DFT results

formula & symmetry & system & theory & remark & engineering strain corresponding to the ideal tensile strength [%] \\
\hline
Si2N2O & Cmc21, #36 & sinoite, cell setting a > b > c, stretched along [001] with the remaining stresses relaxed & RPBE & not checked against measurements & 20 \\
W & Pm-3n, #223 & A15 structure, uniaxial tension along [110], all other stress components relaxed & PBEsol & not checked against measurements; in r2SCAN an instability sets in before the peak & 20 \\
NbC & Fm-3m, #225 & under uniaxial tension along [111], all other stress components relaxed & PBEsol & not checked against measurements; in r2SCAN an instability sets in before the peak & 35 \\
Zr & P63/mmc, #194 & under uniaxial tension along [2-1-10], all other stress components relaxed & RPBE & not checked against measurements & 5.0 \\
GeTe & R3m, #160 & polar rhombohedral structure, uniaxial tension along [10-11], other stresses relaxed & r2SCAN & not checked against measurements; the functionals may not fail in the same way & 13.8 \\
BaF2 & Fm-3m & fluorite-type structure, in tension along [111], other stresses relaxed & PBEsol & not checked against measurements & 15 \\
AlNi3 & Pm-3m, #221 & Cu3Au-type (L1_2), tensile loading in the [110] direction, zero transverse and shear stresses & PBEsol & not checked against measurements & 7.5 \\
SiC & P63mc, #186 & WZ, [2-1-10] tension, other σ_ij = 0 & PBEsol & not checked against measurements & 27.5 \\
AlRh & Pm-3m, #221 & under uniaxial tension along [100], all other stress components relaxed & RPBE & not checked against measurements; in r2SCAN an instability sets in before the peak & 55 \\
HfO2 & Pca21 & polar orthorhombic structure, axes b < c < a, in tension along [100], other stresses relaxed & RPBE & not checked against measurements; the functionals may not fail in the same way; the crystal gives way abruptly & 2.1 \\
Al2MgO4 & Fd-3m, #227 & spinel structure, uniaxial tension along [100], other stresses relaxed & r2SCAN & not checked against measurements; in r2SCAN an instability sets in before the peak & 22.5 \\
ZnO & P63mc, #186 & WZ, [2-1-13] tension, other σ_ij = 0 & r2SCAN & not checked against measurements & 20 \\
WC & P-6m2, #187 & WC structure, under uniaxial tensile stress along [2-1-13] & r2SCAN & not checked against measurements; in r2SCAN an instability sets in before the peak & 17.5 \\